First-principles data

According to optB88-vdW//rev-vdW-DF2, OH adsorbed on Ir(111) precovered with 1.2 (EtCp) per nm² (1.61 nm² cell) (remark: the same calculation in rev-vdW-DF2 missed its lab check on clean surfaces) has a ΔE_f [H2O(g)/H2(g) reference] of 0.08 eV. At the RPBE//rev-vdW-DF2 level, cyclo-CCCHCH(O)CH adsorbed on Rh(100) (remark: the same calculation in rev-vdW-DF2 missed its lab check) shows an energy of formation from H2O(g), CH4(g) and H2(g) of 8.02 eV. According to RPBE//rev-vdW-DF2, SiFCH3 adsorbate on the Si-terminated (021) surface of ZrSi2 (axis setting c < a < b) (remark: the same calculation in rev-vdW-DF2 missed its lab check) has a ΔE_f [CH4(g)/SiH4(g)/HF(g)/H2(g) reference] of -1.11 eV. At the HISS level, an O vacancy near the interface of HfO2/SiO2 on Si(001) (2.8 Å into the amorphous HfO2 from interface 3, the second interface of SiO2 with HfO2, at a site bonded to 4 Hf, Fermi level at the VBM of Si, against O2 molecules) (remark: one site in one model; a nearby site is lower; a lower state of another sort isn't counted; not checked against measurements) shows a formation energy, charge state +1 of 6.15 eV. According to r2SCAN meta-GGA, Cl interstitial in amorphous In-Ga-O (In:Ga = 3:1) (at a site where it rests at charge -1 as a chloride ion, with Cl bonded to In at 2.63 Å, In at 2.63 Å, In at 2.75 Å, In at 2.85 Å, Fermi level at the conduction band minimum, against ½Cl2) (remark: a learned potential made the glass; not checked against measurements; one site in one model; includes a lasting rearrangement of the glass) has a formation energy of the defect in the -1 charge state of -0.12 eV. At the rev-vdW-DF2 level, CHCHCHCHCCC adsorbed on Mo(110) already carrying 10.7 O adatoms per square nanometre (simulation cell of 1.12 nm² in the surface plane) (remark: this method missed its lab check on clean surfaces; the layer rearranges into a higher form than its reference, and a lower one may exist; the layer has a lower arrangement that the search missed) shows a ΔE_f [CH4(g)/H2(g) reference] of 8.71 eV and a change in adsorption energy relative to the clean surface (positive = weaker binding) of 3.07 eV. At the optB88-vdW//rev-vdW-DF2 level, SiH3SiH2SiH2/(CH3)3CN-covered tetragonal MoSi2(112) (Si-terminated, 2.4 (CH3)3CN/nm²) (simulation cell of 1.65 nm² in the surface plane) (remark: the same calculation in rev-vdW-DF2 missed its lab check on clean surfaces) shows a ΔE_f [SiH4(g)/H2(g) reference] of -0.50 eV. According to DD-PBE0, F_i in a-In-Ga-Zn-O (In:Ga:Zn = 2:1:2) (site where it relaxes to a fluoride ion in the -1 charge state, F coordinated to two Zn (1.94, 2.15 Å) and one In (2.36 Å), Fermi level at the CBM, referenced to ½F2) (remark: a learned potential made the glass; not checked against measurements; one site in one model; includes a lasting rearrangement of the glass) has a formation energy of the defect in the -1 charge state of -3.65 eV.